First-principles data

Ni3Ga with 6% Si substituted for Ga by PBE -> γ_APB (glide plane) 114 mJ/m², cross-slip plane antiphase boundary energy 36 mJ/m², lattice parameter change on solute addition -0.513 %
CuZn with 2.4% Be substituted for Zn by PBE -> γ_APB (glide plane) 126 mJ/m², cross-slip plane antiphase boundary energy 61 mJ/m², lattice parameter change on solute addition -0.342 %